monoclinic barium tin sulfide Ba2SnS4 [P21/c, #14] was studied in r2SCAN+rVV10, where its formation energy equals -1.71 eV/atom.